Relaxed structures from a DFT study of these cases:
- an S vacancy with added 2 H near the interface of amorphous SiO2 on monolayer MoS2
- an S vacancy near the interface of amorphous SiO2 on monolayer MoS2

They can include metastable forms and reference structures, such as a clean host or a free molecule. Learned potentials proposed many of the starting structures, and made any amorphous part.

A periodic cell (H10Mo16O86S31Si41, charge -1, net moment 1 μB), relaxed in HSE06+D3(BJ):
184
Lattice="12.6898 0 0 0 10.9897 0 0 0 22.2049" pbc="T T T"
S 3.998 0.012 1.435
S 5.635 2.842 1.429
S 0.832 0.075 1.476
S 7.18 0.064 1.475
S 10.355 0.072 1.491
S 2.415 2.819 1.468
S 8.772 2.83 1.469
S 11.906 2.85 1.455
S 3.984 5.55 1.466
S 0.786 5.6 1.462
S 7.162 5.565 1.491
S 10.33 5.594 1.485
S 2.415 8.309 1.525
S 5.585 8.29 1.48
S 8.759 8.332 1.494
S 11.919 8.325 1.504
Mo 4.072 1.861 2.94
Mo 0.802 1.95 2.97
Mo 7.184 1.911 2.997
Mo 10.347 1.921 3.007
Mo 5.574 4.627 3.01
Mo 2.338 4.655 2.975
Mo 8.757 4.656 3.016
Mo 11.904 4.681 3.008
Mo 0.81 7.4 3.035
Mo 3.999 7.368 3.018
Mo 7.175 7.397 3.02
Mo 10.332 7.414 3.034
Mo 5.583 10.133 3.002
Mo 2.429 10.163 3.027
Mo 8.755 10.15 3.026
Mo 11.949 10.159 3.028
H 1.685 3.259 3.987
H 3.116 2.408 4.202
S 0.859 0.147 4.547
S 4.013 0.101 4.528
S 7.161 0.081 4.542
S 10.351 0.083 4.537
S 5.577 2.797 4.527
S 8.758 2.823 4.548
S 11.944 2.845 4.537
S 3.947 5.498 4.535
S 7.158 5.557 4.549
S 5.581 8.298 4.54
S 0.806 5.557 4.566
S 10.328 5.576 4.557
S 2.42 8.313 4.555
S 8.742 8.322 4.564
S 11.928 8.328 4.575
H 10.969 1.095 6.433
H 4.918 8.97 6.601
H 11.719 6.604 7.075
O 4.595 9.567 7.285
O 11.043 1.275 7.373
O 10.965 3.957 7.716
H 10.165 8.186 7.693
O 9.602 8.975 7.688
O 11.059 6.621 7.771
O 0.621 2.708 7.922
O 7.159 9.822 8.005
Si 11.678 2.553 8.079
Si 5.615 10.068 8.416
O 5.272 0.626 8.733
Si 10.842 5.269 8.653
Si 8.384 9.038 8.722
O 3.096 2.13 8.879
Si 1.538 2.316 9.208
O 7.938 7.56 9.217
O 9.357 5.353 9.275
Si 4.548 1.807 9.533
O 5.499 3.099 9.488
O 6.645 5.345 9.543
O 11.429 2.268 9.678
O 0.931 0.901 9.779
O 12.001 5.157 9.776
Si 8.036 6.101 9.85
O 5.428 9.234 9.784
O 8.752 9.834 10.078
Si 5.548 4.467 10.331
O 4.077 5.112 10.316
O 1.308 3.456 10.358
O 11.202 10.743 10.449
Si 12.151 1.056 10.47
O 1.666 6.033 10.475
Si 0.582 4.857 10.71
O 3.687 7.609 10.822
Si 9.69 10.688 11.028
O 9.103 1.217 11.147
O 4.384 1.52 11.119
Si 3.14 6.147 11.108
Si 4.532 8.926 11.06
O 3.467 10.109 11.33
O 8.122 6.032 11.469
O 5.871 4.316 11.92
O 12.461 1.431 12.02
O 10.566 5.956 12.033
Si 3.747 0.476 12.161
O 9.171 3.632 12.229
O 0.184 4.962 12.296
O 5.532 8.782 12.332
Si 8.629 2.116 12.403
Si 9.164 5.253 12.41
O 7.009 2.118 12.476
O 9.697 10.053 12.529
O 0.769 10.029 12.554
O 2.372 1.101 12.717
O 3.092 5.878 12.715
O 12.532 7.577 12.79
Si 0.844 0.625 12.912
Si 11.898 6.1 12.926
Si 6.085 3.272 13.122
O 4.782 0.07 13.342
Si 0.708 8.728 13.503
Si 5.804 9.817 13.547
O 7.314 10.343 13.579
O 9.115 1.3 13.736
O 2.209 8.15 13.744
O 4.696 2.759 13.782
Si 8.878 10.672 13.792
O 8.906 5.557 13.964
Si 2.783 6.673 14.088
O 0.429 0.84 14.447
O 6.907 3.894 14.381
O 11.444 5.946 14.475
O 4.17 6.784 14.924
O 5.534 9.058 14.931
O 0.082 9.245 14.919
O 1.642 5.957 15.011
Si 9.949 6.005 15.107
O 9.399 10.04 15.165
Si 4.118 2.823 15.299
O 2.857 3.792 15.316
O 9.387 7.443 15.564
Si 0.32 10.701 15.598
O 3.662 1.374 15.825
Si 4.846 7.926 15.842
Si 6.814 3.666 15.98
Si 1.858 4.773 16.099
O 5.248 3.425 16.296
O 9.975 4.968 16.341
Si 9.271 8.882 16.279
O 7.628 2.335 16.446
O 1.712 10.674 16.402
O 11.848 0.187 16.564
O 0.563 3.903 16.576
O 3.695 8.64 16.721
O 7.43 4.897 16.836
O 5.97 7.365 16.876
Si 2.726 0.783 16.999
O 7.871 9.105 17.079
O 10.527 8.929 17.271
O 2.507 5.381 17.458
O 9.68 1.098 17.588
Si 8.905 4.872 17.551
O 1.911 1.96 17.732
Si 8.419 2.046 17.841
Si 11.219 0.797 17.909
Si 0.67 2.986 17.936
Si 6.7 8.369 17.947
O 3.649 10.984 18.055
Si 3.872 9.383 18.151
O 12.023 2.156 18.279
O 8.994 3.481 18.36
O 9.228 6.093 18.521
O 5.449 9.228 18.559
O 12.679 8.474 18.705
Si 11.168 9.057 18.745
O 7.483 1.312 18.927
H 6.545 1.491 18.972
Si 2.141 5.208 19.041
O 1.049 3.996 19.14
O 2.733 8.766 19.109
O 11.281 10.654 19.071
O 7.45 7.764 19.238
O 1.473 6.543 19.63
Si 1.306 8.149 19.61
Si 8.912 7.188 19.669
O 10.132 8.266 19.715
O 3.516 4.855 19.808
H 3.548 4.927 20.764
O 0.944 8.766 21.042
O 8.841 6.537 21.127
H 8.033 6.157 21.478
H 1.574 8.688 21.769

A periodic cell (H10Mo16O86S31Si41, charge -2), relaxed in HSE06+D3(BJ):
184
Lattice="12.6898 0 0 0 10.9897 0 0 0 22.2049" pbc="T T T"
S 0.893 0.185 1.414
S 4.058 0.233 1.426
S 2.461 2.987 1.426
S 5.7 3.027 1.424
S 11.957 3.034 1.421
S 0.869 5.747 1.438
S 4.111 5.748 1.421
S 7.238 0.257 1.456
S 10.415 0.251 1.463
S 8.827 3.018 1.458
S 7.27 5.763 1.469
S 10.434 5.752 1.494
S 2.48 8.476 1.483
S 5.665 8.497 1.454
S 8.841 8.504 1.469
S 11.984 8.468 1.475
Mo 0.83 2.028 2.932
Mo 4.106 2.11 2.904
Mo 2.507 4.845 2.913
Mo 7.243 2.095 2.986
Mo 10.411 2.102 2.983
Mo 5.684 4.84 2.972
Mo 8.838 4.84 3.012
Mo 12.015 4.821 3.009
Mo 0.885 7.549 3
Mo 4.08 7.56 2.977
Mo 7.258 7.59 2.998
Mo 10.415 7.585 3.02
Mo 2.476 10.326 2.986
Mo 5.64 10.337 2.978
Mo 8.819 10.33 2.996
Mo 12.012 10.303 2.989
H 3.176 3.397 3.891
H 1.834 2.56 4.158
S 0.904 0.257 4.517
S 4.041 0.335 4.492
S 7.221 0.262 4.519
S 10.421 0.256 4.495
S 5.631 3.002 4.51
S 8.826 3 4.535
S 12.028 2.979 4.517
S 0.958 5.679 4.525
S 4.06 5.717 4.504
S 10.434 5.745 4.545
S 7.242 5.755 4.532
S 2.487 8.479 4.512
S 5.648 8.497 4.506
S 8.821 8.509 4.541
S 12.012 8.486 4.55
H 10.91 0.957 6.449
H 4.939 9.101 6.471
H 10.938 6.295 6.718
O 4.603 9.503 7.283
O 11.024 1.159 7.388
O 10.889 3.842 7.726
O 10.95 6.482 7.672
H 10.179 8.136 7.728
O 9.637 8.939 7.773
O 0.581 2.625 7.916
Si 11.637 2.454 8.067
O 7.166 9.775 8.052
Si 5.607 10.007 8.415
Si 10.767 5.179 8.621
O 5.264 0.562 8.771
Si 8.383 8.974 8.759
O 3.069 2.07 8.899
Si 1.504 2.259 9.199
O 7.932 7.484 9.218
O 9.298 5.229 9.312
Si 4.521 1.741 9.547
O 5.469 3.037 9.518
O 6.581 5.302 9.564
O 11.403 2.195 9.682
O 11.948 5.147 9.734
O 0.915 0.847 9.801
O 5.384 9.157 9.773
Si 7.993 6.024 9.852
O 8.728 9.742 10.145
O 1.258 3.422 10.326
Si 5.502 4.407 10.355
O 4.021 5.031 10.354
Si 12.13 0.996 10.479
O 1.623 5.996 10.473
O 11.186 10.678 10.476
Si 0.526 4.823 10.665
O 3.668 7.535 10.863
O 4.354 1.454 11.138
Si 3.089 6.082 11.126
Si 4.511 8.859 11.062
Si 9.677 10.62 11.06
O 9.084 1.149 11.17
O 3.444 10.038 11.35
O 8.067 5.971 11.476
O 5.835 4.257 11.946
O 12.44 1.376 12.031
O 10.514 5.922 12.022
Si 3.723 0.407 12.177
O 9.143 3.578 12.237
O 0.125 4.912 12.256
O 5.529 8.728 12.323
Si 8.604 2.06 12.414
Si 9.121 5.201 12.405
O 6.982 2.057 12.481
O 0.743 9.971 12.569
O 9.7 10.006 12.572
O 2.351 1.032 12.741
O 3.023 5.812 12.735
O 12.499 7.527 12.788
Si 0.818 0.568 12.924
Si 11.855 6.05 12.901
Si 6.058 3.206 13.139
O 4.76 10.988 13.359
Si 0.67 8.671 13.516
Si 5.795 9.753 13.546
O 7.3 10.294 13.582
O 9.087 1.256 13.757
O 4.669 2.691 13.802
O 2.166 8.089 13.774
Si 8.861 10.627 13.817
O 8.867 5.51 13.959
Si 2.743 6.61 14.111
O 6.889 3.809 14.401
O 0.398 0.784 14.459
O 11.412 5.885 14.453
O 4.146 6.724 14.922
O 5.546 8.975 14.925
O 0.035 9.193 14.927
O 1.618 5.899 15.054
Si 9.921 5.952 15.092
O 9.362 9.999 15.199
Si 4.094 2.757 15.32
O 2.844 3.741 15.346
O 9.373 7.396 15.551
Si 0.277 10.648 15.611
O 3.619 1.31 15.837
Si 4.836 7.859 15.839
Si 6.799 3.582 16.004
Si 1.841 4.713 16.139
O 5.233 3.34 16.313
O 9.952 4.907 16.317
Si 9.255 8.82 16.295
O 1.667 10.614 16.42
O 7.627 2.263 16.474
O 11.8 0.143 16.568
O 0.544 3.84 16.602
O 3.69 8.594 16.705
O 7.413 4.825 16.841
O 5.947 7.29 16.886
Si 2.689 0.718 17.017
O 7.853 9.03 17.1
O 10.514 8.866 17.278
Si 8.896 4.829 17.541
O 2.487 5.313 17.5
O 9.636 1.03 17.635
O 1.877 1.892 17.755
Si 11.184 0.736 17.929
Si 8.405 2.024 17.891
Si 0.642 2.923 17.966
Si 6.681 8.285 17.963
Si 3.852 9.315 18.149
O 3.619 10.914 18.061
O 11.989 2.095 18.292
O 9.022 3.451 18.363
O 9.219 6.09 18.455
O 5.441 9.182 18.546
O 12.658 8.401 18.712
Si 11.149 8.987 18.761
H 6.782 0.799 18.897
O 7.415 1.5 19.043
Si 2.114 5.141 19.088
O 2.721 8.669 19.086
O 11.268 10.585 19.079
O 1.019 3.929 19.168
O 7.421 7.698 19.265
Si 1.289 8.085 19.625
O 1.434 6.478 19.653
Si 8.892 7.109 19.674
O 10.094 8.212 19.718
O 3.487 4.793 19.849
H 3.528 4.824 20.808
O 8.853 6.324 21.048
O 0.946 8.751 21.03
H 8.109 6.238 21.657
H 1.56 8.698 21.778

A periodic cell (H10Mo16O86S31Si41, charge -2), relaxed in HSE06+D3(BJ):
184
Lattice="12.6898 0 0 0 10.9897 0 0 0 22.2049" pbc="T T T"
S 0.909 0.2 1.414
S 4.077 0.206 1.406
S 7.252 0.239 1.449
S 2.49 2.997 1.405
S 5.73 3.025 1.4
S 8.844 3.012 1.444
S 11.958 3.037 1.411
S 10.433 0.235 1.457
S 0.886 5.735 1.466
S 4.092 5.721 1.451
S 7.269 5.756 1.469
S 10.433 5.758 1.483
S 2.492 8.468 1.494
S 5.666 8.473 1.461
S 8.849 8.493 1.469
S 12.006 8.466 1.484
Mo 0.847 2.079 2.894
Mo 4.146 2.09 2.883
Mo 7.263 2.084 2.97
Mo 10.421 2.09 2.97
Mo 2.49 4.797 2.964
Mo 5.693 4.817 2.976
Mo 8.845 4.837 3.004
Mo 11.997 4.822 3
Mo 0.899 7.548 3.014
Mo 4.086 7.542 2.991
Mo 7.264 7.579 3.002
Mo 10.424 7.583 3.021
Mo 2.497 10.333 2.987
Mo 5.652 10.322 2.975
Mo 8.833 10.32 2.992
Mo 12.034 10.31 2.988
H 1.737 3.191 3.945
H 3.266 3.222 3.935
S 10.437 0.25 4.49
S 0.941 0.316 4.505
S 4.056 0.331 4.488
S 7.236 0.254 4.511
S 5.658 2.98 4.497
S 8.84 2.992 4.522
S 12.027 2.972 4.504
S 0.935 5.689 4.545
S 4.065 5.687 4.523
S 7.251 5.741 4.532
S 10.432 5.742 4.542
S 2.501 8.484 4.521
S 5.657 8.487 4.512
S 8.831 8.504 4.542
S 12.024 8.495 4.554
H 10.919 0.961 6.446
H 4.941 9.095 6.477
H 10.943 6.303 6.72
O 4.603 9.5 7.287
O 11.019 1.167 7.386
O 10.889 3.848 7.728
O 10.95 6.489 7.674
H 10.178 8.141 7.731
O 9.636 8.943 7.777
O 0.578 2.63 7.917
Si 11.635 2.459 8.068
O 7.165 9.78 8.055
Si 5.606 10.011 8.417
Si 10.766 5.185 8.622
O 5.26 0.567 8.766
Si 8.382 8.979 8.762
O 3.067 2.077 8.899
Si 1.502 2.265 9.199
O 7.928 7.489 9.221
O 9.297 5.235 9.313
Si 4.519 1.744 9.548
O 5.469 3.039 9.523
O 6.579 5.305 9.567
O 11.401 2.199 9.682
O 11.947 5.154 9.735
O 0.914 0.852 9.802
O 5.385 9.169 9.78
Si 7.991 6.029 9.854
O 8.726 9.747 10.148
O 1.256 3.428 10.326
Si 5.502 4.409 10.359
O 4.019 5.03 10.358
Si 12.129 1.001 10.48
O 1.624 6.001 10.475
O 11.185 10.682 10.478
Si 0.526 4.83 10.666
O 3.675 7.535 10.862
O 4.351 1.452 11.137
Si 3.09 6.085 11.129
Si 4.512 8.862 11.066
Si 9.676 10.624 11.063
O 9.083 1.153 11.174
O 3.44 10.036 11.357
O 8.066 5.975 11.478
O 5.836 4.261 11.95
O 12.439 1.381 12.032
O 10.513 5.926 12.024
Si 3.721 0.408 12.179
O 9.141 3.582 12.24
O 0.125 4.918 12.258
O 5.53 8.732 12.328
Si 8.603 2.064 12.418
Si 9.12 5.205 12.407
O 6.982 2.061 12.485
O 0.741 9.976 12.571
O 9.7 10.011 12.575
O 2.35 1.035 12.744
O 3.021 5.817 12.738
O 12.497 7.532 12.791
Si 0.817 0.572 12.926
Si 11.854 6.055 12.903
Si 6.058 3.209 13.143
O 4.76 0.003 13.361
Si 0.668 8.676 13.52
Si 5.795 9.758 13.549
O 7.3 10.299 13.586
O 9.087 1.261 13.76
O 4.669 2.695 13.806
O 2.164 8.093 13.777
Si 8.861 10.631 13.821
O 8.866 5.515 13.961
Si 2.741 6.615 14.114
O 6.89 3.812 14.405
O 0.396 0.788 14.461
O 11.412 5.888 14.454
O 4.145 6.729 14.924
O 5.545 8.981 14.929
O 0.034 9.198 14.931
O 1.618 5.903 15.059
Si 9.921 5.956 15.095
O 9.363 10.002 15.203
Si 4.094 2.76 15.324
O 2.844 3.745 15.351
O 9.374 7.4 15.555
Si 0.275 10.653 15.614
O 3.618 1.313 15.841
Si 4.835 7.864 15.842
Si 6.799 3.586 16.008
Si 1.842 4.717 16.144
O 5.233 3.343 16.317
O 9.952 4.91 16.318
Si 9.256 8.823 16.299
O 1.665 10.619 16.422
O 7.628 2.267 16.479
O 11.798 0.148 16.571
O 0.544 3.844 16.607
O 3.689 8.597 16.708
O 7.413 4.829 16.845
O 5.946 7.294 16.888
Si 2.687 0.722 17.021
O 7.854 9.033 17.104
O 10.514 8.869 17.283
Si 8.897 4.833 17.544
O 2.488 5.316 17.506
O 9.635 1.033 17.643
O 1.877 1.896 17.76
Si 11.184 0.739 17.934
Si 8.405 2.029 17.896
Si 0.641 2.927 17.971
Si 6.68 8.289 17.965
O 3.617 10.917 18.064
Si 3.851 9.318 18.152
O 11.989 2.099 18.297
O 9.024 3.456 18.366
O 9.22 6.096 18.456
O 5.44 9.185 18.549
O 12.657 8.403 18.721
Si 11.149 8.99 18.766
H 6.78 0.809 18.904
O 7.414 1.509 19.049
Si 2.114 5.143 19.094
O 2.721 8.671 19.089
O 11.268 10.588 19.083
O 1.018 3.932 19.173
O 7.42 7.7 19.267
Si 1.29 8.087 19.631
O 1.435 6.48 19.659
Si 8.89 7.112 19.675
O 10.092 8.216 19.723
O 3.486 4.793 19.855
H 3.522 4.81 20.815
O 8.849 6.323 21.047
O 0.951 8.752 21.038
H 8.106 6.237 21.656
H 1.566 8.697 21.785

A periodic cell (H10Mo16O86S31Si41, charge +3, net moment 1 μB), relaxed in HSE06+D3(BJ):
184
Lattice="12.6898 0 0 0 10.9897 0 0 0 22.2049" pbc="T T T"
S 0.791 0.088 1.344
S 3.991 0.096 1.348
S 2.392 2.825 1.291
S 11.92 2.779 1.34
S 0.835 5.569 1.331
S 3.951 5.572 1.344
S 10.317 0.049 1.382
S 7.146 0.061 1.389
S 5.552 2.793 1.351
S 8.734 2.792 1.386
S 7.139 5.548 1.393
S 10.33 5.546 1.38
S 2.407 8.308 1.376
S 5.558 8.312 1.391
S 8.734 8.303 1.392
S 11.909 8.3 1.377
Mo 0.841 1.921 2.857
Mo 3.938 1.932 2.862
Mo 7.136 1.891 2.921
Mo 10.335 1.881 2.914
Mo 2.389 4.618 2.854
Mo 5.524 4.627 2.893
Mo 8.742 4.626 2.914
Mo 11.947 4.622 2.874
Mo 0.816 7.391 2.901
Mo 3.964 7.388 2.92
Mo 7.152 7.385 2.919
Mo 10.326 7.377 2.912
Mo 8.732 10.127 2.925
Mo 11.917 10.137 2.906
Mo 2.387 10.171 2.878
Mo 5.553 10.156 2.916
H 2.397 2.82 3.839
S 0.83 0.117 4.411
S 3.934 0.129 4.411
S 10.329 0.05 4.44
S 5.499 2.816 4.428
S 8.743 2.8 4.449
S 11.975 2.812 4.4
S 0.834 5.516 4.411
S 3.936 5.514 4.423
S 7.131 5.535 4.436
S 10.353 5.53 4.43
S 2.383 8.337 4.435
S 5.554 8.307 4.443
S 11.921 8.299 4.439
S 7.143 0.065 4.456
S 8.741 8.287 4.452
H 5.108 9.101 6.495
H 4.293 10.453 6.655
O 11.216 1.489 6.98
O 4.741 9.739 7.144
H 10.836 0.691 7.353
O 11.027 4.022 7.688
H 10.193 8.21 7.713
O 9.61 8.988 7.661
O 0.684 2.763 7.935
Si 11.741 2.612 8.035
O 11.184 6.69 7.973
O 7.178 9.808 8.028
H 12.072 7.011 8.147
Si 5.726 10.161 8.571
Si 10.864 5.263 8.735
O 5.284 0.678 8.754
Si 8.43 9.006 8.762
O 3.11 2.11 8.91
O 9.331 5.308 9.218
O 7.971 7.533 9.19
Si 1.547 2.309 9.252
O 5.502 3.137 9.54
Si 4.547 1.865 9.624
O 11.394 2.173 9.562
O 6.63 5.372 9.579
O 0.913 0.87 9.716
O 5.265 9.143 9.668
O 11.986 5.049 9.861
Si 8.049 6.073 9.87
O 8.744 9.839 10.086
Si 12.142 1.013 10.437
O 1.295 3.391 10.435
Si 5.555 4.502 10.415
O 4.081 5.138 10.372
O 11.176 10.712 10.395
O 1.643 5.97 10.499
Si 0.577 4.798 10.812
O 3.585 7.623 10.845
Si 4.453 8.919 11.067
Si 9.69 10.688 11.062
O 9.097 1.21 11.156
O 4.41 1.526 11.18
Si 3.102 6.137 11.165
O 3.457 10.157 11.289
O 8.172 6.032 11.471
O 12.443 1.401 11.974
O 5.885 4.337 11.991
O 10.595 5.941 12.071
Si 3.727 0.479 12.209
O 9.178 3.626 12.229
O 5.551 8.822 12.239
Si 8.623 2.117 12.424
O 0.192 4.933 12.385
Si 9.189 5.242 12.443
O 7.002 2.127 12.493
O 9.713 10.045 12.544
O 0.76 10.021 12.572
O 2.342 1.111 12.709
O 3.061 5.885 12.761
O 12.555 7.563 12.836
Si 0.816 0.619 12.918
Si 11.908 6.095 12.998
Si 6.091 3.269 13.189
O 4.747 0.024 13.375
Si 0.707 8.734 13.55
Si 5.816 9.797 13.523
O 7.315 10.35 13.531
O 9.118 1.293 13.744
O 4.686 2.77 13.834
O 2.215 8.169 13.791
Si 8.874 10.669 13.802
O 8.901 5.543 13.988
Si 2.757 6.679 14.142
O 0.393 0.859 14.444
O 6.929 3.842 14.455
O 11.428 5.961 14.535
O 5.596 8.965 14.866
O 1.599 5.974 15.049
O 4.145 6.759 14.977
O 0.071 9.273 14.951
Si 9.925 5.998 15.147
O 9.372 10.028 15.176
Si 4.109 2.837 15.357
O 2.9 3.872 15.43
O 9.337 7.426 15.612
Si 0.264 10.742 15.617
O 3.581 1.396 15.843
Si 4.86 7.917 15.838
Si 6.83 3.608 16.055
Si 1.828 4.815 16.158
Si 9.244 8.877 16.292
O 5.267 3.352 16.372
O 9.958 4.958 16.38
O 11.751 0.227 16.546
O 7.679 2.298 16.53
O 1.615 10.747 16.494
O 0.556 3.904 16.624
O 3.733 8.719 16.678
O 7.417 4.853 16.918
O 5.955 7.369 16.917
Si 2.681 0.826 17.052
O 7.856 9.133 17.111
O 10.504 8.921 17.29
O 2.4 5.483 17.536
Si 8.905 4.855 17.595
O 9.643 1.045 17.791
O 1.934 2.019 17.844
Si 11.215 0.788 17.949
Si 8.418 2.063 17.96
Si 0.652 3.007 17.991
Si 6.688 8.385 17.965
O 3.618 0.02 18.09
Si 3.873 9.414 18.128
O 12.026 2.139 18.334
O 9.034 3.49 18.45
O 9.221 6.089 18.567
O 5.448 9.266 18.58
O 12.678 8.384 18.713
Si 11.186 9.027 18.733
H 6.731 0.894 18.857
O 7.38 1.557 19.098
Si 2.086 5.237 19.116
O 2.731 8.747 19.066
O 11.392 10.611 19.09
O 0.979 4.038 19.208
O 7.455 7.803 19.27
H 4.059 4.285 19.474
Si 1.327 8.146 19.61
Si 8.92 7.22 19.662
O 1.506 6.561 19.844
O 10.145 8.288 19.76
O 3.442 4.86 19.928
H 0.669 9.741 20.965
O 8.815 6.557 21.149
O 1.023 8.854 21.061
H 8.244 5.787 21.165

A periodic cell (H10Mo16O86S31Si41, charge -2), relaxed in HSE06+D3(BJ):
184
Lattice="12.6898 0 0 0 10.9897 0 0 0 22.2049" pbc="T T T"
S 4.221 0.942 1.219
S 1.057 0.97 1.238
S 2.658 3.744 1.243
S 5.866 3.785 1.238
S 7.398 1.012 1.267
S 10.577 1.008 1.276
S 8.992 3.772 1.288
S 12.114 3.794 1.251
S 0.995 6.506 1.265
S 4.241 6.484 1.255
S 7.385 6.505 1.341
S 10.55 6.522 1.31
S 2.636 9.22 1.291
S 5.819 9.222 1.276
S 8.987 9.24 1.287
S 12.135 9.238 1.293
Mo 1.017 2.841 2.718
Mo 4.3 2.789 2.743
Mo 2.6 5.598 2.74
Mo 2.645 0.084 2.793
Mo 5.8 0.079 2.789
Mo 8.977 0.087 2.803
Mo 12.177 0.083 2.801
Mo 7.407 2.849 2.808
Mo 10.572 2.854 2.806
Mo 5.798 5.567 2.828
Mo 8.982 5.589 2.85
Mo 12.131 5.596 2.818
Mo 1.033 8.316 2.816
Mo 4.227 8.295 2.801
Mo 7.405 8.34 2.834
Mo 10.56 8.345 2.847
H 1.944 4.135 3.703
H 3.323 3.366 3.97
S 4.217 1.016 4.319
S 7.385 1.005 4.329
S 10.58 1.007 4.304
S 1.087 1.07 4.317
S 5.791 3.73 4.339
S 12.192 3.737 4.334
S 4.162 6.433 4.339
S 1.063 6.472 4.348
S 2.637 9.234 4.324
S 5.797 9.242 4.323
S 8.989 3.746 4.365
S 7.378 6.5 4.373
S 10.573 6.503 4.379
S 8.975 9.273 4.367
S 12.168 9.26 4.368
H 4.932 9.475 6.235
H 10.893 0.978 6.388
H 11.018 6.165 6.784
O 4.511 9.684 7.081
O 11.025 1 7.35
O 10.92 6.294 7.739
H 9.996 7.873 7.717
O 9.381 8.621 7.691
O 10.868 3.645 7.797
O 0.556 2.421 7.999
Si 11.612 2.252 8.133
O 6.965 9.488 8.151
Si 5.398 9.782 8.4
Si 10.744 4.986 8.684
Si 8.222 8.703 8.786
O 3.032 1.822 9.011
O 5.198 0.256 9.068
Si 1.464 2.025 9.283
O 7.782 7.234 9.312
O 9.273 5.051 9.369
O 4.868 8.689 9.475
Si 4.447 1.491 9.736
O 11.352 1.944 9.732
O 5.415 2.767 9.685
O 6.554 4.985 9.667
O 11.936 4.946 9.787
O 0.863 0.606 9.855
Si 7.933 5.776 9.93
O 8.679 9.496 10.119
O 1.213 3.185 10.409
Si 12.077 0.737 10.53
Si 5.477 4.14 10.514
O 4.017 4.814 10.515
O 11.121 10.429 10.489
O 1.618 5.758 10.573
Si 0.499 4.599 10.735
Si 4.408 8.634 10.996
Si 9.607 10.362 11.065
O 9.001 0.883 11.198
O 4.231 1.266 11.327
Si 3.046 5.804 11.319
O 3.648 7.271 11.273
O 3.373 9.825 11.356
O 8.007 5.732 11.549
O 5.699 8.758 11.98
O 12.38 1.077 12.091
O 5.813 3.982 12.107
O 10.446 5.623 12.074
Si 3.637 0.128 12.293
O 9.052 3.304 12.268
O 0.071 4.658 12.315
Si 8.541 1.779 12.464
Si 9.045 4.923 12.461
O 6.922 1.755 12.579
O 9.628 9.724 12.566
O 0.671 9.665 12.672
O 2.265 0.713 12.892
O 2.87 5.423 12.893
O 12.382 7.258 12.877
Si 0.725 0.263 13.021
Si 11.776 5.766 12.964
Si 6.013 2.894 13.282
Si 5.812 9.473 13.431
O 4.68 10.64 13.445
Si 0.575 8.37 13.629
O 7.271 10.076 13.673
O 9.09 0.98 13.785
Si 8.848 10.352 13.847
O 4.618 2.39 13.941
O 2.045 7.736 13.901
O 8.778 5.225 14.01
Si 2.609 6.255 14.256
O 0.259 0.494 14.538
O 11.338 5.559 14.506
O 6.867 3.435 14.557
O 5.568 8.392 14.587
O 12.632 8.91 15.034
Si 9.849 5.63 15.143
O 4.018 6.348 15.05
O 1.491 5.572 15.224
O 9.388 9.684 15.194
Si 4.027 2.457 15.458
O 2.781 3.449 15.487
O 9.34 7.08 15.618
Si 4.842 7.549 15.743
Si 0.164 10.374 15.708
O 3.528 1.015 15.965
Si 6.743 3.233 16.163
Si 1.758 4.386 16.299
O 9.873 4.532 16.317
Si 9.221 8.53 16.314
O 5.17 3.026 16.451
O 3.811 8.515 16.524
O 1.547 10.358 16.526
O 7.555 1.917 16.674
O 11.68 10.868 16.654
O 0.467 3.499 16.751
O 5.934 7.017 16.823
O 7.364 4.487 16.979
Si 2.6 0.423 17.147
O 7.794 8.78 17.053
O 10.443 8.578 17.341
Si 8.883 4.494 17.593
O 2.401 4.978 17.665
O 9.552 0.671 17.877
O 1.817 1.591 17.926
Si 6.652 8 17.927
Si 11.122 0.403 18.068
Si 8.356 1.72 18.08
Si 0.561 2.601 18.126
Si 3.844 9.002 18.075
O 3.516 10.58 18.171
O 11.918 1.759 18.448
O 9.279 5.79 18.425
O 9.048 3.147 18.455
O 5.396 8.829 18.553
O 12.607 8 18.702
O 2.7 8.173 18.844
Si 11.122 8.636 18.807
O 7.291 1.229 19.179
O 7.433 7.392 19.193
O 11.286 10.218 19.172
O 0.895 3.623 19.326
Si 2.024 4.806 19.253
Si 8.875 6.771 19.642
Si 1.291 7.761 19.563
O 1.379 6.169 19.811
O 10.072 7.874 19.782
O 3.367 4.401 20.033
H 7.495 1.219 20.114
O 8.722 5.857 20.928
O 1.066 8.656 20.864
H 3.313 4.227 20.98
H 1.734 8.783 21.551
H 8.2 6.127 21.7
